Computed values

At the ωB97X-D3(BJ) level, the gas-phase oxidative addition Rh(MeCp) + PH3 → RhH(MeCp)(PH2) shows a Hirshfeld charge on the Rh in the product of 0.20 e.